## La2CoMnO6 in C2/m
r2SCAN meta-GGA results
hole mass in the heaviest direction: 9.90 mₑ
holes' distance to the next band at their edge: 0.51 eV
electrons' least distance to the next band, among the states near their edge: 0.83 eV
holes' least distance to the next band, among the states near their edge: 0.16 eV

## CrLiS2 in #141
r²SCAN+rVV10 results
hole mass in the heaviest direction: 6.87 mₑ
holes' distance to the next band at their edge: 0.11 eV
electrons' least distance to the next band, among the states near their edge: 0.03 eV
holes' least distance to the next band, among the states near their edge: 0.00 eV

## 2H β-GaSe
r2SCAN meta-GGA results
hole mass in the heaviest direction: 1.39 mₑ
holes' distance to the next band at their edge: 1.25 eV
electrons' least distance to the next band, among the states near their edge: 0.17 eV
holes' least distance to the next band, among the states near their edge: 1.07 eV
mean electron mass within the layers in r2SCAN: 0.23 mₑ
measured: hole mass = 0.2 m_e (hexagonal, along c)

## Cd3LaTlSe5 in #156
r²SCAN+rVV10 results
hole mass in the heaviest direction: 1.25 mₑ
holes' distance to the next band at their edge: 0.66 eV
electrons' least distance to the next band, among the states near their edge: 0.73 eV
holes' least distance to the next band, among the states near their edge: 0.41 eV
distance from the electrons' edge to the other spin's: 0.00 eV
distance from the holes' edge to the other spin's: 0.00 eV

## BiBr3 in C2/m
r²SCAN+rVV10 results
hole mass in the heaviest direction: 3.06 mₑ
holes' distance to the next band at their edge: 0.23 eV
electrons' least distance to the next band, among the states near their edge: 0.59 eV
holes' least distance to the next band, among the states near their edge: 0.00 eV
mean mass of the heavier carrier: 2.05 mₑ
ratio of the heavier carrier's mean mass to the lighter one's: 2.81

## half-Heusler BiNiSc
r²SCAN+rVV10 results
hole mass in the heaviest direction: 0.38 mₑ
holes' distance to the next band at their edge: 0.00 eV
electrons' least distance to the next band, among the states near their edge: 1.48 eV
holes' least distance to the next band, among the states near their edge: 0.00 eV
mean mass of the heavier carrier: 0.73 mₑ
contrast between the electrons' and the holes' directions: 1.0

## NbGaSr2O6 in #87
r²SCAN+rVV10 results
hole mass in the heaviest direction: 2.70 mₑ
holes' distance to the next band at their edge: 0.00 eV
electrons' least distance to the next band, among the states near their edge: 0.00 eV
holes' least distance to the next band, among the states near their edge: 0.00 eV
distance from the electrons' edge to the other spin's: 0.00 eV
distance from the holes' edge to the other spin's: 0.00 eV

## kesterite ZnCu2SiSe4
r2SCAN meta-GGA results
hole mass in the heaviest direction: 0.95 mₑ
holes' distance to the next band at their edge: 0.08 eV
electrons' least distance to the next band, among the states near their edge: 0.82 eV
holes' least distance to the next band, among the states near their edge: 0.01 eV
distance from the electrons' edge to the other spin's: 0.00 eV
distance from the holes' edge to the other spin's: 0.00 eV